Computed values

crystal  space group  case  functional  remark  result
La₄N₂SSe₂(010)  C2/m  8.0 Å thick layer  DFT-PBEsol  -  calculated band gap 0.97 eV
CdCa₂I₆  C2/m  -  r2SCAN+D3(BJ)  -  volume 39.1 Å³ per atom
Na5CuO2Te  P4/mmm  As substituting for Te, 1 in 4  DFT-HSE06  -  calculated widest gap near the Fermi level 1.657 eV; calculated gap between filled and empty levels 0.000 eV; net spin moment of the cell 1 μB; largest spin moment on one atom 0.612 μB
NiFe₂  Cmcm  -  PET-OMat-S (machine-learned potential)  -  formation energy 0.01 eV per atom
MgS2O7  P-1  Ca substituting for Mg (site 1 of 2), 1 in 4  DFT-HSE06  -  calculated widest gap near the Fermi level 7.832 eV; calculated gap between filled and empty levels 7.832 eV
alpha-strontium metasilicate  C2/c  -  TASK  -  calculated widest gap near the Fermi level 7.430 eV; calculated gap between filled and empty levels 7.430 eV
WMoNb₂Se₈  Pmm2  -  rVV10  -  bulk modulus 48 GPa
LaYOs4  F-43m  Zr substituting for Y, 1 in 4  AM05  doubtful: it includes the strain energy of another functional's geometry  substitution energy 0.00 eV
Nb10Ga3Sn3  P1  neutral Ga vacancy (next to 2 Ga and 8 Nb), 32-atom cell  optB88-vdW  -  density of states within about 0.4 eV of the Fermi level 0.700 states/eV per atom
Bi₂In₂Ba₃Sb₂  Cm  -  DFT-r2SCAN  -  volume 38.2 Å³ per atom
AlLi₅S₄  P2₁/m  neutral native aluminum interstitial (Alᵢ), 40-atom supercell  TM  -  calculated widest gap near the Fermi level 1.675 eV; calculated gap between filled and empty levels 0.000 eV
ZnRh₂Y₂(010)  C2/c  8.0 Å thick layer  DFT-r2SCAN  -  mean distance to the nearest neighbour 2.599 Å; distance between the film's outermost nuclei 6.779 Å; shortest distance between two atoms 2.525 Å